{"compound": "tetragonal ruthenium oxide (RuO2)", "space_group": "P4_2/mnm", "system": "He trapped at a vacancy of O, He next to 3 Ru and 1 O, including the vacancy's formation, He taken from He gas, removed O referred to the pure element", "method": "DFT-r2SCAN", "remark": "not checked against measurements; run without spin, though r2SCAN would give the crystal moments", "heat of solution without zero-point correction [eV]": 4.67}
{"compound": "aqueous reaction with reactants SiH2F(SiH3) and S(O)2(OH)(OOH) and products SiH2F(OSiH3) and H2SO4", "system": "undissociated molecules at 1 mol/L in pure water, no explicit solvent", "method": "ωB97M-V/SMD//B3LYP-D4", "remark": "checked against only a few measurements", "Gibbs free energy of reaction at 25 °C [kJ/mol]": -558.0, "ΔE_rxn (electronic) [kJ/mol]": -565.0}
{"compound": "inward diffusion of B at the Co/Si-terminated CoSi2(110) surface", "system": "1.2 B atoms/nm², from its most stable site on the surface to that up to 2.15 Å deep", "method": "RPBE + harmonic transition-state theory on rescaled rev-vdW-DF2 geometries and vibrations", "remark": "not checked against measurements", "log₁₀ k (T = 200 °C, k in s⁻¹)": 8.7, "log₁₀ k (T = 300 °C, k in s⁻¹)": 9.5, "log₁₀ k (T = 400 °C, k in s⁻¹)": 10.1}
{"compound": "cubic wolfram (W)", "space_group": "Pm-3n", "system": "Be substitutional (BeW), the lowest of the inequivalent sites", "method": "DFT-r2SCAN", "remark": "not checked against measurements", "Be defect formation energy (reference: elemental bulk Be) [eV]": 1.03}
{"compound": "3C-SiC", "space_group": "F-43m", "system": "Ni on Si's site, 3C polytype, charge +1, spin 1/2, about C3v symmetry, nucleus: C with 4 Si at 1.89 Å, 4.78 Å from the atom with the most spin, mean of 3 alike", "method": "DD-PBE0 on HSE06 geometries", "¹³C isotropic hyperfine parameter a_iso [MHz]": 5.44, "¹³C anisotropic hyperfine parameter b (A∥ = a + 2b) [MHz]": 1.12, "Voronoi spin population of the atom [electrons]": 0.009}
{"compound": "the reaction SiH2Cl2* → SiHCl2* + H* on Ru/Si-terminated CsCl-type RuSi(110) precovered with 16.5 Ru per nm²", "system": "0.97 nm² cell", "method": "optB88-vdW//rev-vdW-DF2", "remark": "the same calculation in rev-vdW-DF2 missed its lab check on clean surfaces' barriers; the surface itself rearranges; the program warned about an electronic state; no saddle was found on the path; it binds differently on the clean surface; further bonds break past the saddle", "ΔE_max of the proposed path (covered − clean surface, gas-phase reference) [eV]": 0.54}
{"compound": "O-vacancy defect near the interface of an amorphous La2O3 film on amorphous SiO2", "system": "1.5 Å into the amorphous La2O3 from interface 2, at a site bonded to 4 La", "method": "DFT-HSE06", "remark": "one site in one model", "net spin moment of the cell at charge +2 [μ_B]": 0.00, "smallest La-La interatomic distance across the vacant site (charge state +2) [angstrom]": 3.76}
{"compound": "hafnium zirconate (HfZrO4)", "space_group": "Pc", "system": "Y-vacancy pair (YZr–VO), polar orthorhombic phase, Hf and Zr in alternate (001) planes, charge 0, spin 1/2, on the O site with 1 Hf and 2 Zr at a mean 2.11 Å, about C1 symmetry, nucleus: Hf with 7 O at 2.04 to 2.27 Å, 3.52 Å from the atom with the most spin", "method": "DD-PBE0 on HSE06 geometries", "remark": "the isotropic part lacks core polarization", "A_iso(¹⁷⁷Hf) [MHz]": 19.2, "axial part (A∥ − A_iso)/2 of the ¹⁷⁷Hf hyperfine tensor [MHz]": 0.61}
{"compound": "gallium monophosphide (GaP)", "system": "Cd-O pair (CdGa–OP), in its lowest form at each charge", "method": "DFT-HSE06", "remark": "not checked against measurements", "trap level Et − Ev (0/2-) [eV]": 1.87, "shift per unit pressure of the (0/-2) defect level measured from the valence band edge, ET − EV [meV/GPa]": 11, "pressure derivative of the (0/-2) level depth below the conduction-band minimum [meV/GPa]": -31}
{"compound": "the aqueous cleavage of the Sn-O bond of Sn(OH)-OSnOH (a cluster model of SnO) by water", "system": "3 further explicit waters, in pure water, hydrolysis", "method": "PBE0-D3(BJ)/SMD//B3LYP-D4", "remark": "this method missed its lab check; the change with temperature is unreliable; rough, as its top isn't a saddle; the metal has fewer neighbors than in many solids, so may react far more easily than its film; the metal may hold too few waters; ωB97M-V's barriers on metals are below measured ones; forms with a further bridge, which can be much lower, were left out", "log10 of the per-bond transition state theory rate in s⁻¹ at 80 °C in pure H2O": 9.4, "log10 of the per-bond transition state theory rate in s⁻¹ at 160 °C in pure H2O": 10.2}
{"compound": "the reaction AlH(CH3)2* → AlH(CH3)* + CH3* on Al/Ni-terminated NiAl(110) precovered with 2.4 acac per nm²", "system": "1.64 nm² cell, acac: acetylacetonate", "method": "optB88-vdW//rev-vdW-DF2", "remark": "the same calculation in rev-vdW-DF2 missed its lab check on clean surfaces' barriers; an adsorbed state may be short-lived", "transition-state energy relative to the adsorbed reactant [eV]": 0.43}
{"compound": "CoSn", "space_group": "P6/mmm", "system": "slip by 1/3[2-1-10] on (01-10), between atomic planes 1.51 Å apart", "method": "DFT-r2SCAN", "remark": "not checked against measurements; an electronic state is unsure", "peak restoring shear stress from the GSFE curve, normal-only relaxation [GPa]": 13.07}
{"compound": "HBr adsorbed on hydroxyl-terminated MgO(111) with 13.1 bridging OH groups per nm²", "system": "coverage 1.09 per nm², intact", "method": "HSE06-D3//r2SCAN+rVV10", "remark": "not checked against measurements; at best metastable, as a reacted form is lower in r2SCAN+rVV10", "adsorption energy (negative if bound) [eV]": -0.27}
{"compound": "the reaction WCl6(g) + 5/2 Si2H6(g) → WSi2(s) + 3 SiCl2(g) + 15/2 H2(g)", "method": "CCSD(T) with measured sublimation enthalpies and rev-vdW-DF2's formation energy of the solid", "ΔrH(298 K) [eV]": -2.18}
{"compound": "SiO2/4H-SiC (polar faces)", "system": "C atom (bonded to 1 C at 1.52 Å and 3 Si at 1.97 to 1.98 Å; 1.6 Å from the defect's centre; 5.9 Å into the 4H-SiC from the interface at the C face (000-1) of 4H-SiC) at a Si vacancy (charge +2; 6.4 Å into the 4H-SiC from the interface at the C face (000-1) of 4H-SiC) in a stack", "method": "r2SCAN ΔSCF on HSE06 geometries", "remark": "atoms' shifts narrowly missed their lab check; one small model of the interface; atoms move off their sites", "C 1s core-level shift (CLS) referenced to the same atom in the defect-free cell [eV]": 1.80}
{"compound": "Pd substituting for one Ir atom 4.6 Å beneath the stepped Ir(211) surface", "method": "RPBE on rescaled rev-vdW-DF2 geometries", "remark": "the same calculation in rev-vdW-DF2 missed its lab check on pure metals", "Pd-for-Ir substitution energy vs. solid palladium and iridium [eV]": 0.48}
{"compound": "α-cristobalite SiO2(101) surface with 4.9 single silanol groups/nm²", "system": "reaction O-SiH(NMe2)2* + OH → O-SiH(NMe2)(NMeCH2)* + H2O (hydrogen abstraction by a radical; following O-H* + SiH(NMe2)3 → O-SiH(NMe2)2* + HNMe2; the grafted Si is bonded to one O of the surface), 1.63 nm² cell", "method": "r2SCAN+rVV10", "remark": "not checked against measurements; an electron probably moves, or a bond changes, on adsorption; the surface has already gained unpaired spins", "E(pre-reaction complex) − E(surface) − E(gas-phase reactant) [eV]": -1.88}
{"compound": "B2H6 on the unhydroxylated, clean rutile SnO2(110) slab", "system": "coverage 0.78 per nm², intact", "method": "ωB97M-V//r2SCAN+rVV10", "remark": "not checked against measurements; depends on the slab's thickness; at best metastable, as a reacted form is lower in r2SCAN+rVV10", "adsorption energy (negative if bound) [eV]": -0.86}
{"compound": "rutile (titanium(IV) oxide)", "system": "Ti-site Os (OsTi), charge +1, spin 3/2, about D2h symmetry, nucleus: O with 3 Ti at 1.95 to 1.96 Å, 4.08 Å from the atom with the most spin, mean of 8 alike", "method": "DFT-HSE06", "smallest-magnitude principal value of the ¹⁷O hyperfine tensor [MHz]": 0.04, "intermediate-magnitude principal value of the ¹⁷O hyperfine tensor [MHz]": 0.07, "¹⁷O principal hyperfine coupling constant (largest in magnitude) [MHz]": -0.65, "A_iso^core(¹⁷O) [MHz]": 0.09}
{"compound": "hydroxylated α-Al2O3(0001), with 15.3 bridging OH per nm²", "system": "reaction O-GaEt2* + H2O → O-GaEt(OH)* + C2H6 (co-reactant's ligand exchange; following O-H* + GaEt3 → O-GaEt2* + C2H6; the grafted Ga is bonded to one O and one OH of the surface), 1.37 nm² cell", "method": "RPBE//r2SCAN+rVV10", "remark": "not checked against measurements", "reaction energy with reactants and products at infinite separation [eV]": -1.41, "ΔE_rxn from separated reactants to products still adsorbed on the surface [eV]": -1.22, "volatile by-product desorption energy [eV]": -0.19}
{"compound": "cubic diamond (carbon)", "system": "B-Sn pair (BC–SnC), charge 0, spin 1/2, about C3v symmetry", "method": "DD-PBE0 on HSE06 geometries", "total spin-up minus spin-down population of the B atoms [electrons]": 0.35, "total spin-up minus spin-down population of the C atoms [electrons]": 0.49, "total spin-up minus spin-down population of the Sn atoms [electrons]": 0.16}
{"compound": "a-In–Ga–Zn–O with cation ratio In:Ga:Zn = 5:1:6", "system": "O atom (bonded to 2 In, 1 Ga and 1 Zn; 3.96 Å from the defect) at interstitial H (charge -1; as H on metal; nearest metals In at 1.8 Å, In at 1.9 Å, In at 2.8 Å, Ga at 3.1 Å and In at 3.5 Å)", "method": "DFT-r2SCAN", "remark": "such values missed their lab check; a learned potential made the glass; usually not the lowest form at this charge; includes a lasting rearrangement of the glass", "nuclear quadrupole coupling constant C_Q of ¹⁷O [MHz]": 3.66, "η (EFG)": 0.72}
{"compound": "In2S3 bilayer (α-In2Se3 type) with the upper layer fourfold side up on the lower layer fourfold side down, sliding from AbBcA BaCcB to AbBcA CbAaC", "system": "under a vertical pressure of 1 GPa, sites lettered from the bottom, anions in capitals", "method": "optB86b-vdW", "remark": "not checked against measurements; a layer's own planes slip at some shifts, so it may keep its form only by symmetry", "unit-cell parameter frozen at the single-layer value [angstrom]": 3.882, "electrostatic potential step change (top − bottom, in vacuum) [mV]": -27.9, "switchable 2D sheet polarization (half the size of the change in dipole per area normal to the plane) [pC/m]": 0.123}
{"compound": "β-gallia", "space_group": "C2/m", "system": "Mg-Sn pair (MgGa–SnGa), charge +1, spin 1/2, on the Ga site with 6 O at a mean 2.00 Å and the Ga site with 6 O at a mean 2.00 Å, about C1 symmetry, nucleus: O with 2 Ga at 1.92 to 2.09 Å and 1 Mg at 2.12 Å, with the most spin", "method": "DFT-HSE06", "smallest-magnitude principal value of the ¹⁷O hyperfine tensor [MHz]": 75.2, "intermediate-magnitude principal value of the ¹⁷O hyperfine tensor [MHz]": 77.7, "¹⁷O principal hyperfine coupling constant (largest in magnitude) [MHz]": -311, "A_iso^core(¹⁷O) [MHz]": 110}